Computed values

Q: What does r2SCAN give for V12Al3C8 (space group No. 193)?
A: The mass per unit volume is 5.28 g/cc, the energy relative to competing phases is -12 meV atom⁻¹, the E_coh is 6.19 eV atom⁻¹ and the density of states at the Fermi energy is 0.45 per eV per atom.

Q: What does r2SCAN give for Cu6MgO8 (space group No. 225)?
A: The mass per unit volume is 4.86 g/cc, the energy relative to competing phases is 16 meV atom⁻¹, the E_coh is 4.19 eV atom⁻¹ and the density of states at the Fermi energy is 0.17 per eV per atom.

Q: What does r2SCAN give for GeSiO4 (space group C2221)?
A: The mass per unit volume is 3.18 g/cc, the energy relative to competing phases is 51 meV atom⁻¹ and the E_coh is 5.69 eV atom⁻¹.

Q: What does r2SCAN give for ZrRh3Ge2 (space group No. 194)?
A: The mass per unit volume is 9.87 g/cc, the energy relative to competing phases is -5 meV atom⁻¹, the E_coh is 5.77 eV atom⁻¹ and the density of states at the Fermi energy is 0.29 per eV per atom.

Task: estimate the r²SCAN+rVV10 result for Cu3TaTe2Se2 (space group Cmm2).
Answer: mass per unit volume 6.80 g/cc, energy relative to competing phases 2 meV atom⁻¹ and E_coh 4.30 eV atom⁻¹

Task: estimate the r2SCAN result for Ba2ZnSe3 (space group No. 62).
Answer: mass per unit volume 5.31 g/cc, energy relative to competing phases -5 meV atom⁻¹ and E_coh 4.07 eV atom⁻¹

Q: What does r2SCAN give for KAsF6 (potassium hexafluoroarsenate) (space group No. 148)?
A: The mass per unit volume is 3.43 g/cc, the energy relative to competing phases is -243 meV atom⁻¹ and the E_coh is 3.77 eV atom⁻¹.

Q: What does PBEsol give for CsCl-type TiRe?
A: The mass per unit volume is 13.26 g/cc, the energy relative to competing phases is 36 meV atom⁻¹ and the density of states at the Fermi energy is 0.67 per eV per atom.

Q: What does r2SCAN give for ZrCoGa (space group No. 189)?
A: The mass per unit volume is 7.86 g/cc, the energy relative to competing phases is 5 meV atom⁻¹, the E_coh is 4.94 eV atom⁻¹ and the density of states at the Fermi energy is 0.60 per eV per atom.

Q: What does r2SCAN give for AlB (space group No. 160)?
A: The mass per unit volume is 2.83 g/cc, the energy relative to competing phases is 97 meV atom⁻¹, the E_coh is 4.84 eV atom⁻¹ and the density of states at the Fermi energy is 0.17 per eV per atom.

Task: estimate the r2SCAN result for MgSiAsP (space group No. 9).
Answer: mass per unit volume 2.98 g/cc and E_coh 3.63 eV atom⁻¹

Task: estimate the r2SCAN result for In3Te2 (space group No. 166).
Answer: mass per unit volume 6.44 g/cc, energy relative to competing phases 39 meV atom⁻¹, E_coh 2.69 eV atom⁻¹ and density of states at the Fermi energy 0.34 per eV per atom

Task: estimate the r²SCAN+rVV10 result for Ga8SbAs7 (space group No. 216).
Answer: mass per unit volume 5.38 g/cc, energy relative to competing phases 19 meV atom⁻¹ and E_coh 3.42 eV atom⁻¹

Task: estimate the r²SCAN+U result for Tl2MoF5 (space group C2/c).
Answer: mass per unit volume 6.88 g/cc and energy relative to competing phases -43 meV atom⁻¹

Task: estimate the r²SCAN+U result for Ti2VO5 (space group No. 63).
Answer: mass per unit volume 4.06 g/cc, energy relative to competing phases 32 meV atom⁻¹ and density of states at the Fermi energy 0.21 per eV per atom

Q: What does r2SCAN give for Mn2Pd3Sn (space group C2/m)?
A: The mass per unit volume is 9.56 g/cc, the energy relative to competing phases is 25 meV atom⁻¹, the E_coh is 4.18 eV atom⁻¹ and the density of states at the Fermi energy is 0.31 per eV per atom.

Q: What does r2SCAN give for In4GeS4 (space group No. 205)?
A: The mass per unit volume is 4.71 g/cc, the energy relative to competing phases is -16 meV atom⁻¹ and the E_coh is 3.45 eV atom⁻¹.

Task: estimate the r2SCAN result for InSiSe3 (space group No. 162).
Answer: mass per unit volume 4.81 g/cc, energy relative to competing phases -31 meV atom⁻¹ and E_coh 3.55 eV atom⁻¹

Task: estimate the r²SCAN+rVV10 result for Na6Zn(SO4)4·2H2O (space group No. 2).
Answer: mass per unit volume 2.86 g/cc, energy relative to competing phases -3 meV atom⁻¹ and E_coh 4.25 eV atom⁻¹

Task: estimate the r2SCAN result for kotulskite (palladium monotelluride).
Answer: mass per unit volume 8.94 g/cc, energy relative to competing phases 23 meV atom⁻¹, E_coh 3.54 eV atom⁻¹ and density of states at the Fermi energy 0.53 per eV per atom
When PdTe (P63/mmc) is measured, the density is 9.18 g/cm³ (kotulskite, nickeline type) and the cohesive energy is 626 kJ/mol (heats of formation).

Q: What does PBEsol give for CrCoIr2 (space group No. 59)?
A: The mass per unit volume is 16.71 g/cc, the energy relative to competing phases is -18 meV atom⁻¹ and the density of states at the Fermi energy is 0.89 per eV per atom.

Task: estimate the r2SCAN result for Mn5Si3-type Zr5Si3.
Answer: mass per unit volume 5.81 g/cc, energy relative to competing phases 22 meV atom⁻¹, E_coh 6.17 eV atom⁻¹ and density of states at the Fermi energy 0.37 per eV per atom
Experimentally, it has a density of 6.04 g/cm³ (X-ray).

Task: estimate the r2SCAN result for Ti3PbC2 (space group No. 194).
Answer: mass per unit volume 7.58 g/cc, energy relative to competing phases -17 meV atom⁻¹, E_coh 6.16 eV atom⁻¹ and density of states at the Fermi energy 0.34 per eV per atom

Task: estimate the r2SCAN result for TiTaN (space group P4/nmm).
Answer: mass per unit volume 10.62 g/cc, energy relative to competing phases 58 meV atom⁻¹, E_coh 7.06 eV atom⁻¹ and density of states at the Fermi energy 0.40 per eV per atom